{"compound": "Ta in place of one Si atom 0.6 Å below the Si-terminated C54-TiSi2(111) surface", "system": "axes a < b < c", "method": "r²SCAN+rVV10 on rescaled rev-vdW-DF2 geometries", "remark": "the same calculation in rev-vdW-DF2 missed its lab check on pure metals; the clean surface is partly reconstructed", "energy to replace one silicon atom with tantalum using the elemental solids as reservoirs [eV]": 2.35, "energy of segregation from the corresponding site 4.4 Å deep to this site (negative if favorable) [eV]": 0.82}
{"compound": "O in place of one Ir atom 1.8 Å below the Ir(100) surface", "system": "O relaxes off the site", "method": "r²SCAN+rVV10 on rescaled rev-vdW-DF2 geometries", "remark": "the same calculation in rev-vdW-DF2 missed its lab check on pure metals; the real surface reconstructs, unlike this one; metastable, as the impurity lies over 1 eV lower away from the site", "O_Ir defect formation energy with chemical potentials from gas-phase H2O minus H2 for O and the elemental solid for Ir [eV]": 4.19, "energy of segregation from the corresponding site 3.8 Å deep to this site (negative if favorable) [eV]": -0.22}